{"compound": "TiMoS4", "space_group": "No. 187", "method": "DFT-LDA", "average DOS within approximately ±0.4 eV of the Fermi level [states/eV per atom]": 0.224}
{"compound": "Ni7Sn4", "space_group": "No. 187", "method": "r²SCAN+rVV10", "average DOS within approximately ±0.4 eV of the Fermi level [states/eV per atom]": 0.563}
{"compound": "fcc Ir", "space_group": "Fm-3m", "method": "rSCAN", "average DOS within approximately ±0.4 eV of the Fermi level [states/eV per atom]": 0.924}
{"compound": "TiW2", "space_group": "No. 69", "method": "GGA-PBEsol", "average DOS within approximately ±0.4 eV of the Fermi level [states/eV per atom]": 0.937}
{"compound": "epsilon-hafnium dihydride", "method": "GGA-PBE", "average DOS within approximately ±0.4 eV of the Fermi level [states/eV per atom]": 0.185}
{"compound": "YAuSn", "space_group": "No. 186", "method": "r²SCAN+rVV10", "remark": "doubtful", "average DOS within approximately ±0.4 eV of the Fermi level [states/eV per atom]": 0.136}
{"compound": "HfTiCN", "space_group": "P3m1", "method": "SCAN", "average DOS within approximately ±0.4 eV of the Fermi level [states/eV per atom]": 0.340}
{"compound": "TiWO4", "space_group": "Cmmm", "system": "1 + 1 superlattice", "method": "PBE+D3(BJ)-ATM", "average DOS within approximately ±0.4 eV of the Fermi level [states/eV per atom]": 0.553}
{"compound": "MoWSi4", "space_group": "Pmmn", "system": "2 + 2 superlattice", "method": "GGA-PBE", "average DOS within approximately ±0.4 eV of the Fermi level [states/eV per atom]": 0.125}
{"compound": "Mg2SeSO2", "space_group": "No. 160", "system": "2/2 superlattice", "method": "GGA-PBEsol", "average DOS within approximately ±0.4 eV of the Fermi level [states/eV per atom]": 0.294}
{"compound": "Fe2PdPtNi4", "space_group": "No. 6", "system": "2/2 superlattice", "method": "AM05", "average DOS within approximately ±0.4 eV of the Fermi level [states/eV per atom]": 0.944, "spin polarization ratio near the Fermi energy [%]": -56.67, "maximum local spin moment [μB]": 2.987}
{"compound": "K2TlInO2Se2", "space_group": "No. 25", "system": "2/2 superlattice", "method": "LAK", "average DOS within approximately ±0.4 eV of the Fermi level [states/eV per atom]": 0.137}
{"compound": "W2CrMoN4", "space_group": "P-3m1", "system": "1 + 1 superlattice", "method": "r²SCAN", "remark": "doubtful", "average DOS within approximately ±0.4 eV of the Fermi level [states/eV per atom]": 0.452}
{"compound": "V3Mn3Sn2", "space_group": "P-6m2", "method": "r²SCAN", "remark": "doubtful", "average DOS within approximately ±0.4 eV of the Fermi level [states/eV per atom]": 0.920, "spin polarization ratio near the Fermi energy [%]": 2.48, "maximum local spin moment [μB]": 2.537}
{"compound": "Pt2GeSi", "space_group": "No. 31", "method": "GGA-PBE", "average DOS within approximately ±0.4 eV of the Fermi level [states/eV per atom]": 0.268}
{"compound": "InAlNSb", "space_group": "No. 156", "method": "r²SCAN", "average DOS within approximately ±0.4 eV of the Fermi level [states/eV per atom]": 0.198}